- the aqueous cleavage of the Zr-O bond of Zr(OH)3-OZr(OH)3 (a cluster model of ZrO2) by HF2⁻, 3 further explicit waters, etchant at 1 mol/L, a path on which the metal first binds the new group: ωB97M-V/C-PCM//B3LYP-D4 (remark: this method missed its lab check; the change with temperature is unreliable; the metal has fewer neighbors than in many solids, so may react far more easily than its film; the metal may hold too few waters; ωB97M-V's barriers on metals are below measured ones; forms with a further bridge, which can be much lower, were left out) log10 of the reaction rate per bond in 1/s from the Eyring equation at 80 °C with 1 M etchant 3.0
- aqueous reaction Si(OH)₃-NHSiF₃ + HF₂⁻ (Si–N scission, SiN_x cluster model), 3 additional explicit water molecules, 1 M etchant, associative mechanism: ωB97M-V/C-PCM//B3LYP-D4 (remark: this method missed its lab check; the change with temperature is unreliable; a lower path may exist; ωB97M-V's Si-N barriers are far below those from measured etch rates) log10 of the reaction rate per bond in 1/s from the Eyring equation at 80 °C with 1 M etchant 0.0
- aqueous cleavage of the Si-O bond of Si(OH)2-O in the ring Si(OH)2O(SiH2O)3 (a cluster model of SiO2) by OH⁻, 3 additional explicit water molecules, 1 M etchant, associative mechanism: PBE0-D3(BJ)/SMD//B3LYP-D4 (remark: this method missed its lab check; the change with temperature is unreliable) log10 of the reaction rate per bond in 1/s from the Eyring equation at 80 °C with 1 M etchant 2.0
- NH₃ attack on a GeH₂(SiH₃)-SiH₃ cluster representing SiGe with Ge–Si bond rupture in aqueous medium, adduct-free direct pathway, 1 M etchant, 3 added explicit waters: PBE0-D3(BJ)/SMD//B3LYP-D4 (remark: this method missed its lab check; the change with temperature is unreliable; ωB97M-V's barriers for Ge and SiGe are far above those from measured etch rates) log10 of the reaction rate per bond in 1/s from the Eyring equation at 80 °C with 1 M etchant -13.6
- aqueous-phase reaction of H₂O₂ with the tin silicate model cluster Sn(OH)₃–OSi(OH)₃ that breaks the Sn–O bond but preserves the O–O bond, 1 M etchant, 3 more waters treated explicitly, bond from the metal to the incoming group forms first: PBE0-D3(BJ)/SMD//B3LYP-D4 (remark: this method missed its lab check; the change with temperature is unreliable; the metal has fewer neighbors than in many solids, so may react far more easily than its film; the metal may hold too few waters; ωB97M-V's barriers on metals are below measured ones; forms with a further bridge, which can be much lower, were left out) log10 of the reaction rate per bond in 1/s from the Eyring equation at 80 °C with 1 M etchant 5.7
- oxidation of the silicon–hydrogen bond of Si(OH)₂F-H with H₂O₂ in aqueous medium, explicit solvation by 3 extra waters, 1 molar etchant, oxidation in more than one elementary step: LC-ωPBE-D3(BJ)/SMD//B3LYP-D4 (remark: this method missed its lab check; the change with temperature is unreliable) log10 of the reaction rate per bond in 1/s from the Eyring equation at 80 °C with 1 M etchant -6.5
- the aqueous cleavage of the Si-C bond of Si(CH2SiH3)2(OH)-CH2SiH3 (a cluster model of SiC or SiCO) by HF2⁻, 3 further explicit waters, etchant at 1 mol/L, associative path: PBE0-D3(BJ)/SMD//B3LYP-D4 (remark: this method missed its lab check; the change with temperature is unreliable) log10 of the reaction rate per bond in 1/s from the Eyring equation at 80 °C with 1 M etchant -11.8
- aqueous cleavage of the Si-F bond of Si(OSiH3)2(OH)-F (a cluster model of fluorinated SiO2) by water, 3 additional explicit water molecules, pure water, associative mechanism: ωB97M-V/C-PCM//B3LYP-D4 (remark: this method missed its lab check; the change with temperature is unreliable) log10 of the Eyring rate constant per bond (s⁻¹) in pure water at 80 °C 0.0, log10 of the Eyring rate constant per bond (s⁻¹) in pure water at 160 °C 0.6
- GeH₃-SnH₃ + H₂O₂ reaction in water (Ge–Sn bond oxidation, cluster model of GeSn), extra explicit H2O: 3, etchant: 1 mol/L, mechanism: one-step oxidation: PBE0-D3(BJ)/SMD//B3LYP-D4 (remark: this method missed its lab check; the change with temperature is unreliable) log10 of the reaction rate per bond in 1/s from the Eyring equation at 80 °C with 1 M etchant -10.4
- Si(CH₃)₃–OSiH₃ + H₂F₃⁻(aq) (Si–O cleavage, low-k SiCOH cluster model), adduct-free direct pathway, 1 M etchant, 3 added explicit waters: PBE0-D3(BJ)/SMD//B3LYP-D4 (remark: this method missed its lab check; the change with temperature is unreliable) log10 of the reaction rate per bond in 1/s from the Eyring equation at 80 °C with 1 M etchant -1.7
- H₃PO₄ attack on an In(OH)₂(H₂O)-NH₂ cluster representing InN with In–N bond rupture in aqueous medium, 1 M etchant, 3 more waters treated explicitly, bond from the metal to the incoming group forms first: LC-ωPBE-D3(BJ)/SMD//B3LYP-D4 (remark: this method missed its lab check; the change with temperature is unreliable; the metal has fewer neighbors than in many solids, so may react far more easily than its film; the metal may hold too few waters; ωB97M-V's barriers on metals are below measured ones) log10 of the reaction rate per bond in 1/s from the Eyring equation at 80 °C with 1 M etchant 3.4, log10 of the reaction rate per bond in 1/s from the Eyring equation at 160 °C with 1 M etchant 5.1
- aqueous cleavage of the B-O bond of B(OH)2-OSi(OH)3 (a cluster model of borosilicate glass) by water (helped by acetic acid), 3 additional explicit water molecules, 1 M etchant, associative mechanism: PBE0-D3(BJ)/SMD//B3LYP-D4 (remark: this method missed its lab check; the change with temperature is unreliable) log10 of the reaction rate per bond in 1/s from the Eyring equation at 80 °C with 1 M etchant 4.7
- neutral aqueous hydrolysis of SiH(GeH₃)(OH)–GeH₃ (a cluster mimicking SiGe) at the Si–Ge bond, model with 3 extra explicit waters, reacting directly in pure water without forming an adduct: r2SCAN-D4/SMD//B3LYP-D4 (remark: this method missed its lab check; the change with temperature is unreliable; ωB97M-V's barriers for Ge and SiGe are far above those from measured etch rates) log10 of the Eyring rate constant per bond (s⁻¹) in pure water at 80 °C 0.0, log10 of the Eyring rate constant per bond (s⁻¹) in pure water at 160 °C 0.8
- the aqueous oxidation of the Si-H bond of Si(SiH3)(NH2)(OH)-H (a cluster model of silicon with nitrogen) by HO2⁻, 3 further explicit waters, etchant at 1 mol/L, multistep oxidation: DLPNO-CCSD(T)/CBS//B3LYP-D4 plus ωB97M-V/SMD solvation (remark: this method missed its lab check; the change with temperature is unreliable; probably overstates the barrier, as another protonated group would leave first) log10 of the reaction rate per bond in 1/s from the Eyring equation at 80 °C with 1 M etchant 5.8
- the aqueous oxidation of the Si-Ge bond of Si(GeH3)(OH)2-GeH3 (a cluster model of SiGe) by peracetic acid, 3 further explicit waters, etchant at 1 mol/L, multistep oxidation: r2SCAN-D4/SMD//B3LYP-D4 (remark: this method missed its lab check; the change with temperature is unreliable; ωB97M-V's barriers for Ge and SiGe are far above those from measured etch rates) log10 of the reaction rate per bond in 1/s from the Eyring equation at 80 °C with 1 M etchant 2.8
- wet-etch step in which liquid water breaks the Si-H bond of the silicon model cluster SiH(SiH₃)₂-H, 4 additional explicit water molecules, pure water, associative mechanism: DLPNO-CCSD(T)/CBS//B3LYP-D4 plus ωB97M-V/SMD solvation (remark: this method missed its lab check; the change with temperature is unreliable) log10 of the Eyring rate constant per bond (s⁻¹) in pure water at 80 °C -9.6, log10 of the Eyring rate constant per bond (s⁻¹) in pure water at 160 °C -7.2
- aqueous cleavage of the Si-O bond of Si(OSiH3)2(SiH3)-OSiH3 (a cluster model of silicon's native oxide) by water (helped by H3PO4), adduct-free direct pathway, 1 M etchant, 3 added explicit waters: PBE0-D3(BJ)/SMD//B3LYP-D4 (remark: this method missed its lab check; the change with temperature is unreliable) log10 of the reaction rate per bond in 1/s from the Eyring equation at 80 °C with 1 M etchant -3.2, log10 of the reaction rate per bond in 1/s from the Eyring equation at 160 °C with 1 M etchant -2.3
- silicon–hydrogen bond hydrolysis in SiF₃-H by liquid water, 3 additional explicit water molecules, pure water, associative mechanism: LC-ωPBE-D3(BJ)/SMD//B3LYP-D4 (remark: this method missed its lab check; the change with temperature is unreliable) log10 of the Eyring rate constant per bond (s⁻¹) in pure water at 80 °C 2.5, log10 of the Eyring rate constant per bond (s⁻¹) in pure water at 160 °C 3.0
- aqueous cleavage of the Si-B bond of SiH2(OH)-BH3⁻ (a cluster model of boron-doped silicon) by OH⁻, adduct-free direct pathway, 1 M etchant, 3 added explicit waters: DLPNO-CCSD(T)/CBS//B3LYP-D4 plus ωB97M-V/SMD solvation (remark: this method missed its lab check; the change with temperature is unreliable; continuum solvation is poor at so high a charge) log10 of the reaction rate per bond in 1/s from the Eyring equation at 80 °C with 1 M etchant -12.4
- Si-O bond breaking by HF₂⁻(aq) in SiO₂ modeled as a Si(OSiH₃)F₂-OSiH₃ cluster, 3 additional explicit water molecules, 1 M etchant, associative mechanism: DLPNO-CCSD(T)/CBS//B3LYP-D4 plus ωB97M-V/SMD solvation (remark: this method missed its lab check; the change with temperature is unreliable) log10 of the reaction rate per bond in 1/s from the Eyring equation at 80 °C with 1 M etchant 5.5
- wet-etch reaction in which liquid water breaks the Si-Si bond of silicon modeled as a SiH₂(OH)-SiH₂SiH₃ cluster, model with 3 extra explicit waters, reacting directly in pure water without forming an adduct: ωB97M-V/C-PCM//B3LYP-D4 (remark: this method missed its lab check; the change with temperature is unreliable) log10 of the Eyring rate constant per bond (s⁻¹) in pure water at 80 °C -3.6, log10 of the Eyring rate constant per bond (s⁻¹) in pure water at 160 °C -2.0
- SiHF-Si + HO₂⁻ reaction (aqueous Si-Si oxidation, Si(100) modeled as an edge of the H-terminated Si10 cage), explicit solvation by 3 extra waters, 1 molar etchant, oxidation in more than one elementary step: LC-ωPBE-D3(BJ)/SMD//B3LYP-D4 (remark: this method missed its lab check; the change with temperature is unreliable) log10 of the reaction rate per bond in 1/s from the Eyring equation at 80 °C with 1 M etchant 5.8
- aqueous cleavage of the In-O bond of In(OH)2(H2O)-OSi(OH)3 (a cluster model of a silicate of In) by acid hydrolysis with H3O⁺, hydrolytic pathway, 1 M etchant, 3 added explicit waters: ωB97M-V/C-PCM//B3LYP-D4 (remark: this method missed its lab check; the change with temperature is unreliable; the metal has fewer neighbors than in many solids, so may react far more easily than its film; the metal may hold too few waters; ωB97M-V's barriers on metals are below measured ones; forms with a further bridge, which can be much lower, were left out) log10 of the reaction rate per bond in 1/s from the Eyring equation at 80 °C with 1 M etchant 5.3, log10 of the reaction rate per bond in 1/s from the Eyring equation at 160 °C with 1 M etchant 6.5
- HCl attack on a Sc(OH)F(H₂O)-OSc(OH)₂(H₂O) cluster representing Sc₂O₃ with Sc–O bond rupture in aqueous medium, with 3 extra waters treated explicitly, 1 mol L⁻¹ preassembled etchant, metal first coordinates the incoming group: LC-ωPBE-D3(BJ)/SMD//B3LYP-D4 (remark: this method missed its lab check; the change with temperature is unreliable; the metal has fewer neighbors than in many solids, so may react far more easily than its film; the metal may hold too few waters; ωB97M-V's barriers on metals are below measured ones; forms with a further bridge, which can be much lower, were left out) log10 of the Eyring rate constant per bond (s⁻¹) at 80 °C and 1 M preassociated etchant 4.7